crystal, space group, case, method, remark, result
Nb grown pseudomorphically on Pd(111), -, 2 monolayers, r2SCAN+rVV10, the slab's magnetism may be an artefact, work function 5.13 eV; shortest distance from the first layer to substrate Pd 2.75 Å; Bader charge per atom of the first layer 0.42 e; magnitude of the top layer's Hirshfeld spin moment per atom 0.01 μB; top layer's d-band centre relative to the Fermi level 0.92 eV
an adlayer of TiCp on Si/Ti-terminated C54-TiSi2(131) (axes a < b < c), -, 1.11 nm² cell, rev-vdW-DF2, at best metastable in rev-vdW-DF2, work function (5.4 per nm²) 3.34 eV; mean Bader charge per adsorbate (5.4 per nm²) 0.30 e
"Al(111) slab, initially bare, with H surface coverage of 4.8 atoms per square nanometre", -, 0.83 nm² cell, RPBE//r2SCAN+rVV10, "a rebuilt layer, which a real surface needn't reach; r2SCAN+rVV10 missed its lab check on level shifts", work function 4.23 eV; change in work function from the unmodified surface 0.21 eV
AlIr, "Pm-3m, No. 221", "unsupported 0.64-nm-thick nanosheet with (110) faces, made, 3 atomic layers, with 7.9 F atoms/nm² adsorbed in an ordered layer on the top face", PBEsol on rescaled r2SCAN geometries, this method missed its lab check on elements' work functions, work function (mean of the top and bottom faces) 5.64 eV
an adlayer of NH2 on Al/Rh-terminated RhAl(110), -, 1.01 nm² cell, rev-vdW-DF2, -, work function (7.9 per nm²) 3.08 eV; mean Bader charge per adsorbate (7.9 per nm²) -0.66 e; work function (8.9 per nm²) 2.92 eV; mean Bader charge per adsorbate (8.9 per nm²) -0.66 e; work function (9.9 per nm²) 3.09 eV; mean Bader charge per adsorbate (9.9 per nm²) -0.66 e
adlayer of TaCp on Al-terminated Al3Ta(110), -, 1.4 nm² cell, rev-vdW-DF2, lies above a mixture of thinner and denser layers in rev-vdW-DF2, work function (2.2 per nm²) 3.69 eV; mean Bader charge per adsorbate (2.2 per nm²) -0.31 e; work function (3.6 per nm²) 3.66 eV; mean Bader charge per adsorbate (3.6 per nm²) -0.26 e
Pd grown pseudomorphically on Ag(110), -, 1 monolayer, r2SCAN+rVV10, -, work function 4.67 eV; shortest distance from the first layer to substrate Ag 2.68 Å; Bader charge per atom of the first layer -0.15 e; magnitude of the top layer's Hirshfeld spin moment per atom 0.00 μB; top layer's d-band centre relative to the Fermi level -1.45 eV
CH3O overlayer on Rh(211), -, 1.07 nm² cell, rev-vdW-DF2, -, work function (0.9 per nm²) 4.91 eV; mean Bader charge per adsorbate (0.9 per nm²) -0.40 e; work function (3.7 per nm²) 4.35 eV; mean Bader charge per adsorbate (3.7 per nm²) -0.41 e; work function (5.6 per nm²) 3.94 eV; mean Bader charge per adsorbate (5.6 per nm²) -0.42 e